DFT results

## Sc2AgSn4 [I4/mmm]
DFT (r2SCAN) results
D(EF): 0.44 per eV per atom

## Nb12MoIn3 [Pmmm]
DFT (r2SCAN) results
plasma frequency ωp: 2.83 eV
√⟨v_F²⟩: 2.41 ×10⁵ m/s
ρ0λ product: 16.1 ×10⁻¹⁶ Ω m²
smallest principal plasma frequency: 2.68 eV
ħω_p (max): 2.94 eV
ρλ product along the best axis: 14.7 ×10⁻¹⁶ Ω m²

## FeRuSb4 [P2/m]
DFT (r2SCAN) results
remark: metallic, and in good metals electrons carry most of the heat
ratio of bulk to shear moduli (K/G): 1.21
longitudinal sound velocity: 4.79 km/s
vt: 3.01 km/s
average sound velocity: 3.31 km/s
T_Debye: 357 K
minimum phonon thermal conductivity: 0.79 W/m·K

## CsPd2Bi [Pmmn]
r2SCAN+rVV10 results
zz component of the Cs electric-field-gradient tensor in its principal axis system: -11.8 ×10²¹ V/m²
asymmetry parameter of the electric field gradient at Cs: 0.00
Cs quadrupolar coupling magnitude: 0.978 MHz
highest zero-field quadrupole resonance frequency of the Cs nuclei: 0.210 MHz
zz component of the Pd electric-field-gradient tensor in its principal axis system: 4.78 ×10²¹ V/m²
asymmetry parameter of the electric field gradient at Pd: 0.03

## CaLaNi4Si2 [P-6m2]
DFT (r2SCAN) results
L*: 75
CIE a*: -2
b* value: 4
colour coordinate C* (CIELAB): 5

## C16H14F6N4O6S2Te2 [P-1]
r2SCAN+SOC results
spin-splitting energy ΔE (VB): 0.00 meV
linear-in-k valence-band spin-splitting parameter: 0.00 eV Å
conduction band spin-splitting energy: 0.00 meV
spin-splitting parameter α of the conduction band: 0.00 eV Å

## Cs3Mn3V4O16 [P-1]
r2SCAN+U results
bulk elastic modulus: 38 GPa

## Sc4NiPd [F-43m]
DFT (r2SCAN) results
Pd quadrupolar coupling magnitude: 18.3 MHz
highest zero-field quadrupole resonance frequency of the Pd nuclei: 5.50 MHz